Computed values

We ran r2SCAN+rVV10 on Rb2TeI2Br4 (I4/m) and found that its ε(0) is 7.9.
When Y2CF2 (P-3m1) is calculated with r2SCAN+rVV10, the volume is 14.6 Å³/atom.